First-principles data

LiBiPb2O6 (space group R3), Hf substituting for Pb (site 2 of 2), 1 in 6
functional: rSCAN
remark: doubtful: it includes the strain energy of another functional's geometry
substitution energy: -8.30 eV